Crystal, Symmetry, System, Theory, Result
tetragonal Zr2MnFeIr2Al2, No. 115, -, rVV10, net magnetic moment 0.1 μB per atom
rhombohedral CoPd3Pt3, No. 160, at the lattice parameters of CoPd3Ni3, DFT-PBEsol, net magnetic moment 0.3 μB per atom
C6H14Fe2N4O4Te2, P-1, -, HISS, calculated smallest direct gap 2.420 eV; hole mass (harmonic mean over directions) 1.741 m_e
orthorhombic Ni5Cu2Au2, No. 71, (001) plane strained biaxially by -2%, DFT-PBEsol, longest distance from Ni to its first shell of neighbours 2.754 Å; strain normal to the (001) plane 2.230 %
rhombohedral Pt3Te2, No. 155, (11-20) plane strained biaxially by +1.5%, DFT (r2SCAN), "density of states within about 0.2 eV of the Fermi level 0.303 states/eV per atom; energy relative to the unstrained cell 4.640 meV/atom; mean in-plane stress, positive in tension 2.355 GPa"
rhombohedral Nb2GaAl3, No. 166, -, HSE03, calculated band gap 0.0 eV
cubic Rb2LiNF6, No. 225, -, DFT-PBEsol, volume 13 Å³ per atom
rhombohedral Ag3NbS3Se, No. 160, -, M06-SX, volume 28 Å³ per atom